Relaxed structures from a DFT study of these cases:
- phenylphosphonic acid adsorbed on methylated amorphous SiO2 (a model of SiOCH), with 2.8 Si-CH3 and 1.4 OH per nm²
- the reaction PhPO3H2 → C6H6O3P* + H* (by O-H scission, opening one of the surface's Si-O bonds; PhPO3H2 = phenylphosphonic acid) on methylated amorphous SiO2 (a model of SiOCH), with 2.8 Si-CH3 and 1.4 OH per nm²
- the reaction OH* + PhPO3H2 → C6H6O3P* + H2O (PhPO3H2 = phenylphosphonic acid) on methylated amorphous SiO2 (a model of SiOCH), with 2.8 Si-CH3 and 1.4 OH per nm²

They can include metastable forms and reference structures, such as a clean host or a free molecule. Learned potentials proposed many of the starting structures, and made any amorphous part.

A slab (C10H27O59PSi29), relaxed in r2SCAN+rVV10 with the first 34 atoms held:
126
Lattice="12.0481 0 0 -0.1842 12.0409 0 0 0 32.5" pbc="T T F"
H 6.495 8.504 6
H 1.397 2.37 6.221
H 5.891 4.253 6.189
H 11.44 11.547 6.236
O 0.269 11.59 6.618
O 0.771 2.226 6.933
O 8.161 3.645 7.092
H 10.634 4.226 7.212
Si 6.606 3.958 7.436
Si 6.571 8.685 7.449
Si 0.771 0.764 7.654
O 7.192 10.182 7.744
H 2.94 4.14 7.884
Si 9.444 3.98 8.027
O 5.941 2.668 8.148
O 7.549 7.546 8.092
O 5.076 8.57 8.086
O 2.237 0.405 8.21
O 6.488 5.182 8.481
O 9.145 0.083 8.704
O 11.695 0.874 8.784
O 9.067 5.368 8.81
O 3.884 10.753 8.875
O 9.703 2.679 8.951
Si 7.654 6.183 8.968
Si 7.948 10.878 9
Si 3.326 0.06 9.346
Si 10.2 1.178 9.301
Si 4.285 9.267 9.312
O 8.806 9.659 9.647
O 2.968 8.441 9.835
O 6.863 11.426 10.101
O 5.329 9.28 10.562
O 2.308 11.819 10.685
Si 3.015 4.293 9.33
O 3.018 5.888 9.472
O 4.475 1.161 9.66
Si 5.367 2.512 9.67
O 4.382 3.741 9.994
O 1.798 3.587 10.139
O 7.318 6.455 10.52
Si 2.849 7.023 10.578
O 6.535 2.621 10.811
O 10.323 1.085 10.903
Si 9.206 9.487 11.215
O 1.402 6.794 11.277
O 11.731 3.249 11.545
O 10.677 10.047 11.499
O 4.134 7.035 11.586
Si 1.301 3.308 11.658
O 9.036 7.969 11.713
Si 7.093 11.471 11.714
Si 10.461 2.33 11.929
O 9.037 3.159 11.857
Si 4.99 8.391 11.919
Si 7.58 2.415 12.038
Si 7.701 7.082 11.952
Si 2.01 0.291 12.135
O 7.935 0.848 12.071
O 8.161 10.342 12.096
O 1.984 1.929 12.211
O 0.322 11.837 12.362
O 6.429 7.948 12.511
O 1.7 4.577 12.617
Si 1.162 6.122 12.742
O 5.857 11.283 12.745
Si 11.419 10.626 12.815
O 4.05 9.227 12.926
O 8.034 5.962 13.041
O 2.791 11.583 13.192
O 0.246 9.368 13.333
O 10.728 1.83 13.423
O 11.713 6.108 13.365
O 7.066 2.769 13.535
O 1.937 7.187 13.713
H 9.246 3.877 13.771
O 10.372 11.27 13.887
Si 3.358 10.275 13.951
H 3.908 4.983 14.156
H 3.215 2.625 14.432
Si 1.135 8.477 14.355
Si 5.962 11.28 14.403
Si 10.301 0.726 14.535
Si 8.53 5.772 14.584
O 9.16 4.264 14.652
H 7.021 9.132 14.702
H 8.253 10.387 14.724
O 6.205 0.756 14.933
O 8.755 1.042 14.881
Si 7.361 1.901 14.925
O 2.284 9.486 14.877
Si 11.334 6.45 14.953
O 9.748 6.795 14.962
C 7.246 10.142 15.05
O 4.506 10.779 14.973
C 3.676 4.6 15.143
C 3.296 3.273 15.297
O 0.101 7.816 15.405
O 1.72 0.614 15.524
H 6.276 5.479 15.483
H 0.098 0.739 15.711
C 7.145 6.082 15.743
H 6.856 7.134 15.688
H 11.433 4.127 15.756
O 11.179 0.894 15.871
H 0.9 5.004 16.054
C 11.858 5.082 16.062
H 3.998 6.485 16.119
H 7.216 10.148 16.142
C 3.732 5.442 16.249
H 3.9 11.76 16.383
C 7.152 2.816 16.498
H 6.231 3.402 16.494
C 2.986 2.78 16.568
P 2.448 1.081 16.728
H 7.993 3.462 16.734
H 7.416 5.867 16.777
O 3.688 0.209 17.135
H 11.553 5.287 17.091
H 7.055 2.064 17.285
C 3.442 4.95 17.517
C 3.072 3.622 17.679
H 0.66 1.178 17.906
O 1.599 1.015 18.069
H 3.487 5.607 18.377
H 2.83 3.24 18.663

A slab (C10H27O59PSi29), relaxed in r2SCAN+rVV10 with the first 34 atoms held:
126
Lattice="12.0481 0 0 -0.1842 12.0409 0 0 0 32.5" pbc="T T F"
H 6.495 8.504 6
H 1.397 2.37 6.221
H 5.891 4.253 6.189
H 11.44 11.547 6.236
O 0.269 11.59 6.618
O 0.771 2.226 6.933
O 8.161 3.645 7.092
H 10.634 4.226 7.212
Si 6.606 3.958 7.436
Si 6.571 8.685 7.449
Si 0.771 0.764 7.654
O 7.192 10.182 7.744
H 2.94 4.14 7.884
Si 9.444 3.98 8.027
O 5.941 2.668 8.148
O 7.549 7.546 8.092
O 5.076 8.57 8.086
O 2.237 0.405 8.21
O 6.488 5.182 8.481
O 9.145 0.083 8.704
O 11.695 0.874 8.784
O 9.067 5.368 8.81
O 3.884 10.753 8.875
O 9.703 2.679 8.951
Si 7.654 6.183 8.968
Si 7.948 10.878 9
Si 3.326 0.06 9.346
Si 10.2 1.178 9.301
Si 4.285 9.267 9.312
O 8.806 9.659 9.647
O 2.968 8.441 9.835
O 6.863 11.426 10.101
O 5.329 9.28 10.562
O 2.308 11.819 10.685
Si 3.016 4.294 9.33
O 3.02 5.889 9.47
O 4.475 1.161 9.66
Si 5.368 2.512 9.67
O 4.383 3.741 9.994
O 1.799 3.588 10.139
O 7.32 6.454 10.52
Si 2.85 7.022 10.577
O 6.534 2.619 10.812
O 10.326 1.086 10.903
Si 9.207 9.488 11.215
O 1.403 6.791 11.275
O 11.732 3.251 11.546
O 10.676 10.052 11.498
O 4.135 7.034 11.585
Si 1.303 3.308 11.659
O 9.041 7.969 11.712
Si 7.093 11.471 11.715
Si 10.462 2.333 11.927
O 9.037 3.16 11.855
Si 4.994 8.388 11.919
Si 7.58 2.414 12.038
Si 7.706 7.08 11.951
Si 2.013 0.289 12.137
O 7.938 0.847 12.072
O 8.159 10.339 12.096
O 1.986 1.928 12.211
O 0.326 11.835 12.369
O 6.433 7.944 12.51
O 1.704 4.577 12.619
Si 1.164 6.122 12.742
O 5.858 11.288 12.747
Si 11.417 10.627 12.817
O 4.059 9.222 12.933
O 8.043 5.96 13.039
O 2.801 11.577 13.183
O 0.235 9.365 13.34
O 10.725 1.834 13.423
O 11.716 6.107 13.365
O 7.067 2.768 13.535
O 1.938 7.191 13.711
H 9.251 3.875 13.778
Si 3.362 10.273 13.95
O 10.365 11.274 13.884
H 3.941 5.006 14.185
H 3.233 2.647 14.423
Si 1.134 8.478 14.356
Si 5.962 11.282 14.406
Si 10.299 0.729 14.533
Si 8.531 5.772 14.585
O 9.157 4.262 14.657
H 7.028 9.136 14.693
H 8.253 10.395 14.729
O 6.206 0.757 14.937
O 8.756 1.047 14.89
Si 7.36 1.904 14.928
O 2.282 9.49 14.874
Si 11.337 6.447 14.954
O 9.75 6.792 14.967
C 7.246 10.144 15.05
O 4.504 10.783 14.976
C 3.688 4.613 15.163
C 3.299 3.287 15.296
O 1.713 0.635 15.449
O 0.106 7.811 15.41
H 6.279 5.466 15.477
H 0.111 0.744 15.663
H 11.443 4.118 15.736
C 7.137 6.085 15.733
H 6.835 7.132 15.655
O 11.195 0.892 15.86
H 0.903 5.001 16.057
C 11.86 5.073 16.056
H 7.212 10.141 16.142
H 4 6.486 16.166
C 3.724 5.444 16.279
H 3.863 11.766 16.383
C 7.147 2.819 16.501
H 6.219 3.392 16.504
C 2.958 2.783 16.553
P 2.402 1.088 16.683
H 7.981 3.474 16.736
H 7.404 5.893 16.773
O 3.621 0.204 17.126
H 11.545 5.263 17.085
H 7.063 2.063 17.287
C 3.402 4.941 17.534
C 3.022 3.613 17.675
H 0.559 1.137 17.77
O 1.496 1.022 17.985
H 3.43 5.59 18.402
H 2.751 3.224 18.649

A slab (C10H27O59PSi29), relaxed in r2SCAN+rVV10 with the first 34 atoms held:
126
Lattice="12.0481 0 0 -0.1842 12.0409 0 0 0 32.5" pbc="T T F"
H 6.495 8.504 6
H 1.397 2.37 6.221
H 5.891 4.253 6.189
H 11.44 11.547 6.236
O 0.269 11.59 6.618
O 0.771 2.226 6.933
O 8.161 3.645 7.092
H 10.634 4.226 7.212
Si 6.606 3.958 7.436
Si 6.571 8.685 7.449
Si 0.771 0.764 7.654
O 7.192 10.182 7.744
H 2.94 4.14 7.884
Si 9.444 3.98 8.027
O 5.941 2.668 8.148
O 7.549 7.546 8.092
O 5.076 8.57 8.086
O 2.237 0.405 8.21
O 6.488 5.182 8.481
O 9.145 0.083 8.704
O 11.695 0.874 8.784
O 9.067 5.368 8.81
O 3.884 10.753 8.875
O 9.703 2.679 8.951
Si 7.654 6.183 8.968
Si 7.948 10.878 9
Si 3.326 0.06 9.346
Si 10.2 1.178 9.301
Si 4.285 9.267 9.312
O 8.806 9.659 9.647
O 2.968 8.441 9.835
O 6.863 11.426 10.101
O 5.329 9.28 10.562
O 2.308 11.819 10.685
Si 3.013 4.297 9.331
O 3.013 5.892 9.468
O 4.475 1.162 9.66
Si 5.364 2.514 9.668
O 4.382 3.745 9.99
O 1.801 3.595 10.151
O 7.312 6.461 10.517
Si 2.85 7.023 10.579
O 6.535 2.626 10.807
O 10.321 1.084 10.904
Si 9.207 9.486 11.215
O 1.406 6.79 11.284
O 11.731 3.248 11.548
O 10.679 10.04 11.5
O 4.138 7.032 11.58
Si 1.303 3.308 11.67
O 9.03 7.97 11.716
Si 7.097 11.472 11.713
Si 10.462 2.331 11.927
O 9.038 3.162 11.856
Si 7.689 7.089 11.949
Si 4.981 8.394 11.919
Si 7.581 2.418 12.029
Si 2.01 0.29 12.136
O 7.936 0.851 12.066
O 8.171 10.349 12.098
O 1.978 1.925 12.216
O 0.318 11.84 12.35
O 6.423 7.959 12.514
O 1.684 4.572 12.641
Si 1.153 6.117 12.746
O 5.868 11.284 12.748
Si 11.431 10.62 12.809
O 4.021 9.232 12.904
O 8.02 5.958 13.03
O 2.774 11.583 13.209
O 0.267 9.367 13.319
O 10.721 1.829 13.424
O 11.691 6.121 13.35
O 7.069 2.765 13.531
O 1.923 7.167 13.733
H 9.24 3.885 13.762
O 10.394 11.26 13.897
Si 3.352 10.271 13.96
Si 1.134 8.471 14.355
Si 5.954 11.265 14.406
Si 10.309 0.716 14.53
O 9.137 4.261 14.646
Si 8.497 5.767 14.576
H 8.265 10.407 14.739
H 7.036 9.149 14.755
O 6.178 0.768 14.923
O 8.751 1.016 14.865
Si 7.374 1.893 14.909
Si 11.304 6.467 14.934
O 2.289 9.463 14.886
O 9.712 6.791 14.964
O 4.513 10.762 14.957
C 7.26 10.168 15.075
H 4.447 1.397 15.221
O 3.635 1.919 15.395
H 6.214 5.481 15.413
O 0.067 7.831 15.392
O 1.664 0.234 15.707
H 11.388 4.15 15.725
C 7.086 6.064 15.713
H 6.811 7.119 15.675
H 0.042 0.532 15.83
O 11.173 0.907 15.874
H 0.873 4.998 16.02
C 11.833 5.094 16.039
H 7.229 10.201 16.167
P 2.571 1.229 16.327
C 7.185 2.791 16.496
H 6.272 3.387 16.509
H 8.034 3.427 16.728
H 7.33 5.823 16.749
H 0.835 2.401 16.775
O 1.794 2.512 16.851
H 11.537 5.294 17.072
H 7.092 2.029 17.275
H 2.647 10.585 17.303
C 3.494 0.546 17.695
C 3.269 11.213 17.929
H 4.333 2.435 18.301
C 4.303 1.367 18.484
C 4.04 10.664 18.945
H 4.012 9.595 19.123
C 5.067 0.812 19.5
C 4.847 11.481 19.727
H 5.693 1.449 20.114
H 5.45 11.049 20.517

A slab (C10H27O59PSi29), relaxed in r2SCAN+rVV10 with the first 34 atoms held:
126
Lattice="12.0481 0 0 -0.1842 12.0409 0 0 0 32.5" pbc="T T F"
H 6.495 8.504 6
H 1.397 2.37 6.221
H 5.891 4.253 6.189
H 11.44 11.547 6.236
O 0.269 11.59 6.618
O 0.771 2.226 6.933
O 8.161 3.645 7.092
H 10.634 4.226 7.212
Si 6.606 3.958 7.436
Si 6.571 8.685 7.449
Si 0.771 0.764 7.654
O 7.192 10.182 7.744
H 2.94 4.14 7.884
Si 9.444 3.98 8.027
O 5.941 2.668 8.148
O 7.549 7.546 8.092
O 5.076 8.57 8.086
O 2.237 0.405 8.21
O 6.488 5.182 8.481
O 9.145 0.083 8.704
O 11.695 0.874 8.784
O 9.067 5.368 8.81
O 3.884 10.753 8.875
O 9.703 2.679 8.951
Si 7.654 6.183 8.968
Si 7.948 10.878 9
Si 3.326 0.06 9.346
Si 10.2 1.178 9.301
Si 4.285 9.267 9.312
O 8.806 9.659 9.647
O 2.968 8.441 9.835
O 6.863 11.426 10.101
O 5.329 9.28 10.562
O 2.308 11.819 10.685
Si 3.013 4.293 9.33
O 3.016 5.888 9.474
O 4.475 1.161 9.661
Si 5.367 2.513 9.67
O 4.38 3.74 9.994
O 1.797 3.585 10.137
O 7.314 6.456 10.519
Si 2.847 7.024 10.578
O 6.536 2.627 10.808
O 10.32 1.083 10.903
Si 9.205 9.485 11.215
O 1.399 6.796 11.275
O 11.727 3.247 11.542
O 10.678 10.037 11.499
O 4.129 7.037 11.589
Si 1.296 3.308 11.655
O 9.028 7.968 11.715
Si 7.093 11.47 11.713
Si 10.462 2.324 11.934
O 9.039 3.155 11.867
Si 4.982 8.396 11.919
Si 7.577 2.416 12.038
Si 7.691 7.084 11.954
Si 2.003 0.291 12.132
O 7.929 0.849 12.066
O 8.165 10.345 12.096
O 1.978 1.929 12.212
O 0.317 11.834 12.349
O 6.42 7.953 12.514
O 1.695 4.577 12.613
Si 1.158 6.122 12.739
O 5.856 11.277 12.741
Si 11.421 10.621 12.813
O 4.03 9.24 12.911
O 8.02 5.965 13.045
O 2.768 11.599 13.219
O 0.258 9.368 13.327
O 10.743 1.82 13.424
O 11.709 6.112 13.358
O 7.055 2.77 13.532
O 1.937 7.181 13.714
H 9.238 3.88 13.754
O 10.382 11.262 13.891
Si 3.349 10.279 13.952
H 3.943 4.817 14.061
Si 1.137 8.473 14.353
Si 5.966 11.274 14.398
Si 10.304 0.719 14.538
H 3.295 2.474 14.503
O 9.163 4.264 14.637
Si 8.528 5.769 14.584
H 7.023 9.127 14.71
H 8.256 10.382 14.721
O 8.745 1.027 14.842
O 6.199 0.751 14.925
Si 7.36 1.892 14.915
Si 11.331 6.448 14.948
O 2.286 9.479 14.882
O 9.745 6.794 14.96
C 7.248 10.14 15.05
O 4.509 10.77 14.965
C 3.709 4.504 15.071
C 3.355 3.185 15.32
O 0.097 7.816 15.401
H 6.286 5.461 15.508
H 6.858 7.12 15.71
O 1.712 0.536 15.789
H 11.419 4.126 15.762
C 7.153 6.07 15.758
H 0.048 0.756 15.865
O 11.121 0.897 15.901
H 3.983 6.461 15.908
H 0.901 4.986 16.022
C 11.86 5.079 16.052
C 3.738 5.425 16.113
H 7.22 10.154 16.142
H 3.97 11.752 16.362
C 7.173 2.798 16.496
H 6.248 3.377 16.513
C 3.047 2.779 16.622
H 8.014 3.446 16.721
H 7.441 5.853 16.787
P 2.557 1.082 16.876
O 3.842 0.208 17.148
H 11.58 5.29 17.087
H 7.095 2.04 17.28
C 3.448 5.021 17.411
C 3.108 3.7 17.67
H 3.472 5.74 18.221
O 1.866 1.159 18.304
H 1.437 0.333 18.553
H 2.866 3.388 18.677

A slab (C10H27O59PSi29), relaxed in r2SCAN+rVV10 with the first 34 atoms held:
126
Lattice="12.0481 0 0 -0.1842 12.0409 0 0 0 32.5" pbc="T T F"
H 6.495 8.504 6
H 1.397 2.37 6.221
H 5.891 4.253 6.189
H 11.44 11.547 6.236
O 0.269 11.59 6.618
O 0.771 2.226 6.933
O 8.161 3.645 7.092
H 10.634 4.226 7.212
Si 6.606 3.958 7.436
Si 6.571 8.685 7.449
Si 0.771 0.764 7.654
O 7.192 10.182 7.744
H 2.94 4.14 7.884
Si 9.444 3.98 8.027
O 5.941 2.668 8.148
O 7.549 7.546 8.092
O 5.076 8.57 8.086
O 2.237 0.405 8.21
O 6.488 5.182 8.481
O 9.145 0.083 8.704
O 11.695 0.874 8.784
O 9.067 5.368 8.81
O 3.884 10.753 8.875
O 9.703 2.679 8.951
Si 7.654 6.183 8.968
Si 7.948 10.878 9
Si 3.326 0.06 9.346
Si 10.2 1.178 9.301
Si 4.285 9.267 9.312
O 8.806 9.659 9.647
O 2.968 8.441 9.835
O 6.863 11.426 10.101
O 5.329 9.28 10.562
O 2.308 11.819 10.685
Si 3.032 4.318 9.324
O 3.056 5.912 9.456
O 4.473 1.162 9.661
Si 5.368 2.512 9.672
O 4.383 3.741 9.991
O 1.798 3.659 10.146
O 7.305 6.47 10.514
Si 2.864 7.022 10.585
O 6.527 2.617 10.821
O 10.33 1.091 10.901
Si 9.202 9.483 11.214
O 1.429 6.74 11.294
O 11.713 3.281 11.501
O 10.673 10.047 11.488
Si 1.281 3.331 11.639
O 4.137 7.045 11.598
O 9.025 7.968 11.716
Si 7.104 11.477 11.712
O 9.03 3.172 11.844
Si 10.456 2.355 11.904
Si 4.977 8.41 11.925
O 7.961 0.85 12.048
Si 7.581 2.411 12.04
Si 7.678 7.093 11.951
Si 2.005 0.305 12.127
O 8.168 10.345 12.098
O 1.954 1.943 12.175
O 0.315 11.851 12.337
O 6.419 7.975 12.517
O 1.652 4.541 12.696
Si 1.155 6.115 12.775
Si 11.431 10.626 12.792
O 5.877 11.306 12.753
O 3.997 9.273 12.877
O 8.001 5.959 13.026
O 0.278 9.374 13.283
O 2.743 11.639 13.258
O 10.756 1.857 13.396
O 11.693 6.129 13.37
O 7.102 2.733 13.552
H 9.227 3.906 13.741
O 1.924 7.183 13.743
O 10.413 11.274 13.892
Si 3.356 10.301 13.958
Si 1.129 8.495 14.348
H 1.906 3.103 14.39
Si 5.982 11.251 14.412
Si 10.349 0.743 14.501
O 9.168 4.287 14.626
Si 8.481 5.774 14.575
H 7.062 9.113 14.706
H 8.285 10.379 14.717
O 8.795 0.994 14.858
Si 7.411 1.876 14.939
Si 11.276 6.503 14.945
O 9.685 6.825 14.945
O 2.268 9.513 14.875
O 4.533 10.753 14.949
O 6.234 0.731 14.98
C 7.281 10.126 15.047
O 2.01 2.468 15.116
O 4.28 3.682 15.213
H 6.214 5.41 15.415
O 0.044 7.876 15.375
H 0.087 1.366 15.672
C 7.064 6.029 15.71
H 6.754 7.076 15.668
O 11.263 0.977 15.813
H 11.401 4.199 15.813
H 4.598 1.079 15.852
P 3.34 2.828 15.954
H 0.842 5.118 16.13
C 11.799 5.172 16.098
H 7.254 10.136 16.139
O 3.857 1.408 16.401
C 7.289 2.779 16.525
H 6.415 3.429 16.531
H 8.183 3.358 16.741
H 7.323 5.803 16.745
H 11.468 5.395 17.115
H 3.849 5.348 17.18
H 7.16 2.029 17.31
C 2.72 3.549 17.467
C 3.13 4.837 17.81
H 1.461 1.88 17.994
C 1.784 2.881 18.258
C 2.601 5.456 18.936
H 2.913 6.46 19.198
C 1.26 3.502 19.382
C 1.666 4.791 19.719
H 0.53 2.985 19.992
H 1.249 5.276 20.593

A slab (C10H27O59PSi29), relaxed in r2SCAN+rVV10 with the first 34 atoms held:
126
Lattice="12.0481 0 0 -0.1842 12.0409 0 0 0 32.5" pbc="T T F"
H 6.495 8.504 6
H 1.397 2.37 6.221
H 5.891 4.253 6.189
H 11.44 11.547 6.236
O 0.269 11.59 6.618
O 0.771 2.226 6.933
O 8.161 3.645 7.092
H 10.634 4.226 7.212
Si 6.606 3.958 7.436
Si 6.571 8.685 7.449
Si 0.771 0.764 7.654
O 7.192 10.182 7.744
H 2.94 4.14 7.884
Si 9.444 3.98 8.027
O 5.941 2.668 8.148
O 7.549 7.546 8.092
O 5.076 8.57 8.086
O 2.237 0.405 8.21
O 6.488 5.182 8.481
O 9.145 0.083 8.704
O 11.695 0.874 8.784
O 9.067 5.368 8.81
O 3.884 10.753 8.875
O 9.703 2.679 8.951
Si 7.654 6.183 8.968
Si 7.948 10.878 9
Si 3.326 0.06 9.346
Si 10.2 1.178 9.301
Si 4.285 9.267 9.312
O 8.806 9.659 9.647
O 2.968 8.441 9.835
O 6.863 11.426 10.101
O 5.329 9.28 10.562
O 2.308 11.819 10.685
Si 3.03 4.316 9.324
O 3.059 5.912 9.452
O 4.475 1.16 9.658
Si 5.367 2.511 9.673
O 4.382 3.74 9.989
O 1.791 3.665 10.143
O 7.303 6.465 10.516
Si 2.857 7.021 10.577
O 6.532 2.619 10.817
O 10.329 1.094 10.904
Si 9.2 9.479 11.213
O 1.412 6.753 11.272
O 11.702 3.295 11.509
O 10.673 10.036 11.485
Si 1.275 3.338 11.638
O 4.126 7.042 11.601
O 9.019 7.965 11.718
Si 7.101 11.472 11.712
Si 10.459 2.353 11.913
O 9.028 3.164 11.862
Si 4.968 8.408 11.921
Si 7.574 2.407 12.044
Si 7.672 7.091 11.951
Si 2 0.308 12.124
O 7.952 0.845 12.055
O 8.168 10.343 12.098
O 1.911 1.936 12.155
O 0.315 11.835 12.333
O 6.408 7.969 12.518
O 1.636 4.561 12.682
Si 1.14 6.127 12.751
Si 11.426 10.62 12.788
O 5.876 11.291 12.755
O 3.989 9.27 12.873
O 7.993 5.966 13.038
O 0.262 9.368 13.294
O 2.735 11.639 13.259
O 10.774 1.849 13.406
O 11.686 6.146 13.364
O 7.103 2.73 13.559
H 9.203 3.9 13.737
O 1.921 7.195 13.713
O 10.406 11.27 13.884
O 4.044 2.792 14.035
Si 3.352 10.304 13.951
Si 1.129 8.493 14.345
Si 5.986 11.225 14.411
Si 10.345 0.732 14.506
H 1.296 2.869 14.629
O 9.187 4.297 14.618
Si 8.502 5.783 14.577
H 3.839 5.338 14.661
H 7.089 9.088 14.667
H 8.29 10.37 14.735
O 8.794 1.002 14.856
Si 7.401 1.861 14.932
Si 11.288 6.503 14.944
O 9.7 6.837 14.948
O 2.269 9.509 14.874
O 4.534 10.731 14.948
O 6.253 0.694 15.003
C 7.284 10.094 15.039
O 1.76 2.217 15.174
P 3.325 2.609 15.298
O 0.068 7.863 15.389
H 6.269 5.395 15.483
C 3.593 5.308 15.717
C 7.111 6.037 15.742
H 6.77 7.073 15.686
H 0.102 1.12 15.784
H 11.383 4.191 15.798
O 11.204 0.942 15.854
H 4.624 1.029 15.862
H 3.731 7.432 15.992
H 0.837 5.096 16.13
C 11.795 5.157 16.088
H 7.238 10.075 16.131
O 3.794 1.413 16.213
C 3.332 4.078 16.323
C 7.248 2.774 16.513
C 3.535 6.478 16.466
H 6.319 3.344 16.564
H 8.087 3.439 16.694
H 7.394 5.838 16.776
H 11.453 5.377 17.103
H 7.222 2.025 17.309
C 3.019 4.025 17.684
C 3.219 6.422 17.817
H 2.817 3.071 18.155
C 2.966 5.196 18.427
H 3.169 7.335 18.397
H 2.723 5.155 19.482

A slab (C10H27O59PSi29), relaxed in r2SCAN+rVV10 with the first 34 atoms held:
126
Lattice="12.0481 0 0 -0.1842 12.0409 0 0 0 32.5" pbc="T T F"
H 6.495 8.504 6
H 1.397 2.37 6.221
H 5.891 4.253 6.189
H 11.44 11.547 6.236
O 0.269 11.59 6.618
O 0.771 2.226 6.933
O 8.161 3.645 7.092
H 10.634 4.226 7.212
Si 6.606 3.958 7.436
Si 6.571 8.685 7.449
Si 0.771 0.764 7.654
O 7.192 10.182 7.744
H 2.94 4.14 7.884
Si 9.444 3.98 8.027
O 5.941 2.668 8.148
O 7.549 7.546 8.092
O 5.076 8.57 8.086
O 2.237 0.405 8.21
O 6.488 5.182 8.481
O 9.145 0.083 8.704
O 11.695 0.874 8.784
O 9.067 5.368 8.81
O 3.884 10.753 8.875
O 9.703 2.679 8.951
Si 7.654 6.183 8.968
Si 7.948 10.878 9
Si 3.326 0.06 9.346
Si 10.2 1.178 9.301
Si 4.285 9.267 9.312
O 8.806 9.659 9.647
O 2.968 8.441 9.835
O 6.863 11.426 10.101
O 5.329 9.28 10.562
O 2.308 11.819 10.685
Si 3.023 4.329 9.305
O 3.182 5.93 9.349
O 4.466 1.157 9.647
Si 5.336 2.516 9.65
O 4.358 3.737 9.999
O 1.776 3.671 10.088
O 7.318 6.451 10.53
Si 2.911 6.977 10.522
O 6.488 2.613 10.778
O 10.272 1.128 10.919
Si 9.183 9.499 11.234
O 1.586 6.505 11.252
O 11.678 3.294 11.392
O 4.22 7.016 11.55
Si 1.249 3.37 11.6
O 10.641 10.04 11.644
O 8.935 3.241 11.695
O 9.027 7.976 11.713
Si 7.069 11.512 11.715
Si 10.375 2.475 11.839
Si 5.018 8.419 11.908
Si 7.523 2.479 12.004
Si 7.709 7.074 11.966
Si 1.915 0.327 12.081
O 7.869 0.901 12.123
O 1.927 1.953 12.125
O 8.116 10.356 12.088
O 0.196 11.96 12.298
O 6.433 7.953 12.53
O 1.637 4.522 12.632
H 4.64 5.917 12.738
O 5.798 11.295 12.698
Si 1.194 6.196 12.85
O 3.993 9.214 12.86
Si 11.178 10.915 12.895
O 0.894 7.904 12.972
O 8.049 5.975 13.074
O 2.598 11.583 13.222
O 10.57 2.203 13.426
O 6.958 2.913 13.461
O 4.772 5.459 13.614
O 11.894 5.793 13.728
O 10 11.707 13.669
Si 3.277 10.259 13.88
H 3.517 3.087 14.015
O 2.462 6.392 14.011
O 11.863 10.037 14.05
H 9.727 3.916 14.214
Si 0.767 8.762 14.301
Si 5.854 11.356 14.361
Si 10.095 1.062 14.483
Si 8.571 5.822 14.616
P 3.713 5.856 14.67
H 7.046 9.285 14.744
O 6.064 0.862 14.808
O 9.092 4.292 14.837
O 2.225 9.383 14.758
H 8.186 10.623 14.765
Si 7.145 2.082 14.876
O 9.809 6.845 14.908
O 4.421 10.774 14.886
O 8.603 1.357 14.975
C 3.41 3.185 15.089
Si 11.376 6.445 15.135
C 7.189 10.316 15.072
H 3.155 1.086 15.41
O 0.163 7.826 15.477
H 3.636 7.837 15.469
O 4.189 7.042 15.587
H 11.951 0.843 15.714
C 3.5 4.443 15.696
H 6.402 5.526 15.737
H 6.888 7.22 15.686
O 11.03 1.094 15.804
C 7.248 6.201 15.828
C 3.191 2.064 15.875
H 7.132 10.343 16.163
H 11.163 4.332 16.391
C 6.804 2.953 16.452
H 5.854 3.482 16.456
C 11.641 5.298 16.552
H 7.603 3.633 16.731
H 0.662 5.13 16.7
H 7.639 6.125 16.845
C 3.368 4.575 17.081
H 6.74 2.167 17.21
C 3.059 2.195 17.253
H 3.449 5.552 17.542
H 11.243 5.732 17.473
H 2.9 1.315 17.863
C 3.146 3.446 17.855
H 3.05 3.541 18.93
